- Zr2SnSb2 (space group P4/mbm): r²SCAN CIELAB lightness L* 75, redness (a*) 3, colour coordinate b* -2, metric chroma C*ab 4